First-principles data

A Ti atom (bonded to 3 N at 2.04 to 2.13 Å, 1 O at 2.25 Å and 1 Si at 2.57 Å; bonded to the added Si; in the electrode's outer plane that the polarization points towards) at Si on Zr's site (2.1 Å into the orthorhombic Hf0.5Zr0.5O2 from the electrode's outer plane that the polarization points towards) in a stack of TiN(111)–Hf0.5Zr0.5O2–TiN(111) sandwich structure with Hf0.5Zr0.5O2 in the orthorhombic phase was studied in LAK ΔSCF on r²SCAN geometries (remark: atoms' shifts narrowly missed their lab check; one small model of the interface; includes a wider rearrangement of the stack; atoms move off their sites; the stack's own moments are left out), where its Ti 2p BE shift vs. the same atom without the defect equals -0.34 eV.
Within r²SCAN ΔSCF, a Ti atom (bonded to 5 N at 2.05 to 2.25 Å and 1 Si at 2.87 Å; 1.9 Å from the defect's centre; in the electrode's outer plane against the amorphous SiO2) at an O vacancy (2.0 Å into the amorphous SiO2 from the electrode's outer plane) in a stack of MIM capacitor with TiN(001) electrodes, amorphous HfO2 and amorphous SiO2 dielectrics and 1.7 added O per nm² (remark: atoms' shifts narrowly missed their lab check; one small model of the interface; the stack has a lower, rebuilt form) is found to have a Ti 2p BE shift vs. the same atom without the defect of -0.57 eV.
A Ti atom (bonded to 5 N at 2.02 to 2.19 Å and 1 Cl at 2.54 Å; bonded to the added Cl; in the electrode's outer plane) at Cl on O's site (2.3 Å into the monoclinic ZrO2(010) from the electrode's outer plane) in a stack of (010)-oriented monoclinic ZrO2 between two (001)-oriented TiN electrodes was studied in r²SCAN ΔSCF (remark: atoms' shifts narrowly missed their lab check; one small model of the interface; the stack has a lower, rebuilt form; includes a wider rearrangement of the stack; the stack's own moments are left out), where its Ti 2p BE shift vs. the same atom without the defect equals -0.20 eV.
An Ag(Ti) center in tetragonal O3SrTi (charge -3, atom: Ti with 6 O at 1.78 to 2.05 Å, 3.9 Å from the defect) was studied in PBEsol ΔSCF on r²SCAN geometries (remark: such values missed their lab check, which had only other elements; less sure, as charge may have moved towards the hole), where its change in titanium 2p binding energy from its perfect-crystal value equals -0.65 eV.
Within HSE06 ΔSCF on r²SCAN geometries, a nearest-neighbor Ti(In)–Ga(In) pair in bixbyite In2O3 (charge +1, on the In site with 6 O at 2.13 to 2.23 Å, atom: Ti with 6 O at 1.86 to 2.17 Å, part of the defect) (remark: such values missed their lab check, which had only other elements) is found to have a Ti 2p core-level binding energy shift relative to substitutional Ti on the In site in charge state +1 of -0.18 eV.